Computed values

Bi at the Σ9 symmetric tilt boundary with GB plane (221) and tilt axis [1$\bar{1}$0] in bcc Mo, solute on the Mo site 1.1 Å away from the interface plane, boundary area of 0.89 nm² per solute atom by r2SCAN meta-GGA (remark: this method missed its lab check) → ΔE$_{seg}$ (bulk Mo substitutional reference, negative = exothermic segregation) -1.08 eV